DFT results

Formula  Symmetry  System  Theory  Volume [Å³/atom]
Al3AsGa3N3P2  Pm  superlattice with 1/1 periodicity  SevenNet-0 (machine-learned potential)  16.0
BaCuSb  P63/mmc  -  r2SCAN  29.3